First-principles data

Formula  Space group  Case  Theory  Remark  Mean outward shift of the defect site's first shell of neighbours [Å]  Largest shift of a host atom [Å]
BaPPd  P-6m2, no. 187  neutral antisite Pd on the P sublattice (Pd_P), supercell size: 24 atoms  DFT (r2SCAN)  -  0.223  0.223
In2Ni9Sb  P4/mmm, no. 123  neutral Ni-site vacancy (V_Ni) (site 4 of 4), supercell size: 48 atoms  DFT (r2SCAN)  -  -0.011  0.118
In6La5Sr  Immm, no. 71  neutral antisite Sr on the La sublattice (Sr_La) (site 2 of 3), supercell size: 24 atoms  DFT (r2SCAN)  -  0.059  0.093
Ca2Au3InAl4  P-4m2  neutral Au vacancy (4-fold site), 30-atom cell  DFT (r2SCAN)  -  0.117  0.164
Al3GaP3Sb  P3m1, no. 156  neutral Al-site vacancy (V_Al) (next to 4 P), supercell size: 32 atoms  DFT (r2SCAN)  -  0.028  0.183
AuCuF5  C2/c, no. 15  neutral Cu-site vacancy (V_Cu), supercell size: 28 atoms  r2SCAN+rVV10  -  0.176  0.641
Ge3Si3N8  Cc  neutral Ge vacancy (site 1 of 3), 28-atom cell  DFT (r2SCAN)  -  0.252  0.937
BGaO4Pb  Pnma, no. 62  neutral B-site vacancy (V_B), supercell size: 28 atoms  DFT (r2SCAN)  -  0.262  0.451
As3Ga5InP3  Pmm2, no. 25  neutral P-site vacancy (V_P) (next to 3 Ga and 1 In), supercell size: 24 atoms  DFT (r2SCAN)  -  -0.165  0.748
GaMg3  Pmmn, no. 59  neutral Mg-site vacancy (V_Mg) (site 1 of 2), supercell size: 32 atoms  DFT (r2SCAN)  doubtful: the cell, or its vacuum, may be too small for this result  -0.199  1.027
CrCu6O8  Fm-3m, no. 225  neutral Cu-site vacancy (V_Cu), supercell size: 30 atoms  DFT (PBEsol)  -  0.122  0.132
MgS3Zn2  Cmc21, no. 36  neutral Zn-site vacancy (V_Zn), supercell size: 48 atoms  DFT (r2SCAN)  -  0.003  0.065
ScIn2AlN4  P3m1  neutral Al vacancy, 32-atom cell  DFT (r2SCAN)  -  0.328  0.362
Al3PtRhRu  Amm2, no. 38  neutral antisite Rh on the Pt sublattice (Rh_Pt), supercell size: 24 atoms  DFT (r2SCAN)  -  -0.015  0.040
In2Ga3P2Sb3  Cm  neutral P vacancy (next to 3 Ga and 1 In), 30-atom cell  DFT (r2SCAN)  -  -0.327  1.475
O8TiV3  Pm, no. 6  neutral vanadium-site vacancy (v_V) (site 1 of 3), supercell size: 24 atoms  DFT (r2SCAN)  -  0.223  0.430
Sr3NiAl3Ge2  P31m  neutral Al vacancy, 27-atom cell  DFT (r2SCAN)  -  0.250  0.437
Ga5Ta6  P63/mmc, no. 194  neutral Ga-site vacancy (V_Ga) (next to 8 Ta), supercell size: 44 atoms  DFT (r2SCAN)  -  -0.081  0.210
Mo3S6Se2V  P-6m2, no. 187  neutral antisite Mo on the S sublattice (Mo_S) (site 2 of 3), supercell size: 36 atoms  r2SCAN+rVV10  -  -0.099  0.140
HfZr3Zn8  P3m1  neutral Zr-on-Zn antisite (site 1 of 4), 36-atom cell  DFT (r2SCAN)  -  0.119  0.131
NbPtS6Sn  P3m1, no. 156  neutral S-site vacancy (V_S) (site 2 of 6), supercell size: 36 atoms  r2SCAN+rVV10  -  -0.120  1.191
CaGa4Ni  Pmma, no. 51  neutral Ga-site vacancy (V_Ga) (next to 2 Ni), supercell size: 24 atoms  DFT (PBEsol)  -  -0.022  0.174
As4HfPd4TiZr  P1, no. 1  neutral Pd-site vacancy (V_Pd) (site 4 of 4), supercell size: 33 atoms  DFT (r2SCAN)  -  -0.032  0.132
ordered In0.75Ga0.25Se  P1, no. 1  neutral antisite In on the Ga sublattice (In_Ga) (site 1 of 2), supercell size: 32 atoms  r2SCAN+D3(BJ)  -  0.141  0.183